Simulation summary

- SiO2 film on the Si(001) substrate, Si atom (bonded to 3 O at 1.61 to 1.64 Å and 1 N at 1.71 Å; bonded to the added N; 3.2 Å into the amorphous SiO2 from the interface) at a Si dangling bond (backed by three O) with added NH2 (charge 0; 2.7 Å into the amorphous SiO2 from the interface) in a stack: HSE06 (remark: one small model of the interface) IAO atomic charge of silicon in the electronic ground state 1.76 e
- nitrided SiO2 film on the polar 4H-SiC surfaces, Si atom (bonded to 3 O at 1.61 to 1.65 Å and 1 Si at 2.53 Å; 1.4 Å from the defect's centre; 4.7 Å into the amorphous SiO2 from the interface at the Si face (0001) of 4H-SiC) at an O vacancy (charge 0; 5.4 Å into the amorphous SiO2 from the interface at the Si face (0001) of 4H-SiC) in a stack: HSE06 (remark: one small model of the interface) IAO atomic charge of silicon in the electronic ground state 1.38 e
- HfO2/SiO2 (IL)/Si(001), Si atom (bonded to 2 O at 1.63 to 1.64 Å and 2 Si at 2.32 to 2.37 Å; 4.1 Å from the defect's centre; 0.6 Å into the Si from the Si/SiO2 interface at the channel's upper face) at interstitial H (charge -1; 2.2 Å into the amorphous SiO2 from the Si/SiO2 interface at the channel's upper face) in a stack: HSE06 (remark: one small model of the interface; includes a wider rearrangement of the stack) IAO atomic charge of silicon in the electronic ground state 1.07 e